formula, symmetry, case, method, result
4H-silicon carbide, -, "nearest-neighbor O_C–Si_C pair, 4H polytype, charge 0, C1 symmetry, atom: the defect's O, with 2 Si as neighbours", r²SCAN, "largest principal self-force constant with all other atoms frozen 40.0 eV/Å²; on-site IFC (intermediate axis, other atoms fixed) 10.4 eV/Å²; smallest eigenvalue of the on-site force-constant matrix with all other atoms held fixed 6.40 eV/Å²"
α-quartz silica, "P3_221, No. 154", "nearest-neighbor B_Si–Cu_i pair, charge +1, C1 symmetry, atom: the defect's B, with 4 O and 1 Cu as neighbours", r²SCAN, "largest principal self-force constant with all other atoms frozen 43.4 eV/Å²; on-site IFC (intermediate axis, other atoms fixed) 26.9 eV/Å²; smallest eigenvalue of the on-site force-constant matrix with all other atoms held fixed 14.4 eV/Å²"
beta-silicon nitride, "P6_3/m, No. 176", "point defect N_i, charge +2, Cs symmetry, atom: the defect's N, with 1 N and 1 Si as neighbours", r²SCAN, "largest principal self-force constant with all other atoms frozen 114.9 eV/Å²; on-site IFC (intermediate axis, other atoms fixed) 5.85 eV/Å²; smallest eigenvalue of the on-site force-constant matrix with all other atoms held fixed 5.55 eV/Å²"
α-alumina, -, "point defect C_i, charge 0, C1 symmetry, atom: the defect's C, with 1 O and 2 Al as neighbours", r²SCAN, "largest principal self-force constant with all other atoms frozen 49.1 eV/Å²; on-site IFC (intermediate axis, other atoms fixed) 32.6 eV/Å²; smallest eigenvalue of the on-site force-constant matrix with all other atoms held fixed 13.0 eV/Å²"
silicon (Si), -, "nearest-neighbor Pt_Si–O_i pair, charge 0, Cs symmetry, atom: the defect's O, with 2 Si as neighbours", r²SCAN, "largest principal self-force constant with all other atoms frozen 59.2 eV/Å²; on-site IFC (intermediate axis, other atoms fixed) 1.69 eV/Å²; smallest eigenvalue of the on-site force-constant matrix with all other atoms held fixed 1.12 eV/Å²"
monoclinic hafnium oxide, "P2_1/c, No. 14", "nearest-neighbor C_O–H_i pair, charge +3, at a 3-fold site of O, C1 symmetry, atom: the defect's H, with 1 C and 2 Hf as neighbours", r²SCAN, "largest principal self-force constant with all other atoms frozen 34.9 eV/Å²; on-site IFC (intermediate axis, other atoms fixed) 5.74 eV/Å²; smallest eigenvalue of the on-site force-constant matrix with all other atoms held fixed 4.44 eV/Å²; decrease in harmonic zero-point energy on replacing hydrogen with deuterium 95 meV"